Calculated properties

Calculations on α-arsenic telluride with r2SCAN+rVV10 yield a calculated widest gap in the density of states around EF of 0.591 eV and a calculated E_LUMO − E_HOMO of 0.591 eV. Measurements on it find a band gap of 1.0 eV (298 K). With DFT-PBEsol, we obtain for Fr3CuAg2Sb2 in C2/m a bulk modulus B of 18 GPa. With DFT-HSE06, we obtain for Ru_Rh in HfRh2Ga in I4/mmm (1 in 16) a density of electronic states g(E) within roughly 0.4 eV on either side of the Fermi level of 0.194 states/eV per atom. With DFT-HSE06, we obtain for the (110) surface of Sc3Ru2Al in P4/mmm (4.6 Å film) a calculated electronic band gap of 0.00 eV. Calculations on ScHf2N3 in P-3m1 with optB86b-vdW yield a density of electronic states g(E) within roughly 0.4 eV on either side of the Fermi level of 0.274 states/eV per atom. Calculations on Hf3Zr2MnGaSb2 in Amm2 with DFT-r2SCAN yield a Poisson's ratio (Voigt–Reuss–Hill average) of 0.297, a polycrystalline P-wave velocity of 4.309 km/s, a polycrystalline shear wave velocity of 2.316 km/s and a θD from the mean sound velocity of 277.5 K. Calculations on the (100) surface of ScCuSSe in C2/m (6.2 Å film) with DFT-HSE06 yield a calculated electronic band gap of 1.71 eV. With DFT-r2SCAN, we obtain for Rb2RhF6 (11-20) in P-3m1 (5.9 Å film) an E_vac − E_CBM of 5.37 eV. Calculations on a sheet of ZrTeSe4 in P2/m (2 layers) with rev-vdW-DF2 yield an E_vac − E_CBM of 4.87 eV. Calculations on WTiO4 in I-4m2 with DFT (LDA) yield a density of electronic states g(E) within roughly 0.4 eV on either side of the Fermi level of 0.330 states/eV per atom. Calculations on a Be dopant on an Ag site in chalcopyrite silver aluminum diselenide in I-42d (1/8 substitution) with mTASK yield a calculated widest gap in the density of states around EF of 2.804 eV and a calculated E_LUMO − E_HOMO of 0.000 eV. When undoped AgAlSe2 (chalcopyrite, I-42d) is measured, the band gap is 2.55 eV. Calculations on the (110) surface of Ti2CrZn in P4/mmm (8.7 Å film) with DFT-PBEsol yield a surface energy per unit area of 2.29 J/m². With HLE17, we obtain for B20 RuGe in P213 a calculated E_LUMO − E_HOMO of 0.070 eV. With DFT (LDA), we obtain for Ru4Co3Au2 in Fmm2 (remark: not the ground state; doubtful: it includes the strain energy of another functional's geometry) an enthalpy of mixing ΔH_mix from the I4/mmm end members Ru4Au5 and Ru4Co5 of 61.68 meV/atom. With LAK, we obtain for the (100) surface of MgPb2Sn2Se5 in Imm2 (8.3 Å film) an E_vac − E_CBM of 3.20 eV. Calculations on a (110) film of CrMnAl2 (about 10 Å thick, with In for the outermost Al) with WC (remark: doubtful) yield a density of electronic states g(E) within roughly 0.2 eV on either side of the Fermi level of 0.532 states/eV per atom, a spin polarization ratio near the Fermi energy of 14.68 % and a highest spin magnetic moment among all atomic sites of 1.065 μB. With DFT-PBEsol, we obtain for NdSbTe (0 0 1) in P4/nmm (9.2 Å film) a calculated electronic band gap of 0.00 eV. With PBEsol+DMFT, we obtain for Mo_Ti in LN-type zinc metatitanate (1 in 8) a maximum PM-phase persistent d-shell moment of 1.702 μB and a largest unscreened (instantaneous) d-shell local moment of 2.099 μB. With optB86b-vdW, we obtain for Zn_i^{×} in ScNiZn3 in Pm-3m (30-atom cell) a density of electronic states g(E) within roughly 0.4 eV on either side of the Fermi level of 0.470 states/eV per atom. Calculations on the (100) surface of CsRbBr2F2 in I4mm (6.2 Å film) with DFT-r2SCAN yield an E_vac − E_VBM of 4.69 eV. With DFT-r2SCAN, we obtain for RuPt in P4/nmm a lattice parameter a of 2.712 Å and a unit cell dimension c of 7.825 Å. Calculations on PtNi8 (1 0 0) in I4/mmm (11.2 Å film) with DFT-HSE06 (remark: doubtful: the cells may be in different spin or electronic states, so their differences needn't come from the stated change) yield a WF of 4.25 eV. Calculations on Sc2PtPd (1 1 0) in Fm-3m (13.8 Å film) with DFT-HSE06 yield a density of electronic states g(E) within roughly 0.2 eV on either side of the Fermi level of 0.532 states/eV per atom. Calculations on V_N^{×} in SrRh2B2N in I4/mmm (30-atom cell, from the pure elements) with DFT-PBEsol yield a formation energy of 1.77 eV. With DFT-r2SCAN, we obtain for Mg2NbPd3 (1 1 0) in P4/mmm (8.2 Å film) an average nearest-neighbor distance of 2.690 Å, a film thickness (nucleus to nucleus) of 6.795 Å and a minimum nearest-neighbour distance of 2.652 Å. With DFT-HSE06, we obtain for Co_Ni in Ti3Ni in Pm-3n (1 in 8) a density of electronic states g(E) within roughly 0.4 eV on either side of the Fermi level of 0.864 states/eV per atom. With DFT-PBEsol, we obtain for Mg2Zr2Zn in I4/mmm an atomic volume of 20.1 Å³/atom. Calculations on SrCa4S5 in C2/m with DFT-PBEsol yield a polycrystalline shear wave velocity of 3.695 km/s and a θD from the mean sound velocity of 427.1 K. With WC, we obtain for the (110) surface of MgLa2O4 in Cmce (5.0 Å film) an E_vac − E_CBM of 0.72 eV. Calculations on a (11-20) film of ScInS2 (about 7 Å thick (on the ordered crystal's own axes), with Te for the outermost S) with DFT-r2SCAN yield an E_vac − E_CBM of 3.85 eV. Calculations on Ca_Mg^{×} in CaMgPO4F in C2/c (32-atom cell) with DFT-HSE06 yield a calculated widest gap in the density of states around EF of 7.801 eV and a calculated E_LUMO − E_HOMO of 7.801 eV. Calculations on Mo2STe3 in Pmn21 with rVV10 yield an atomic volume of 24.7 Å³/atom.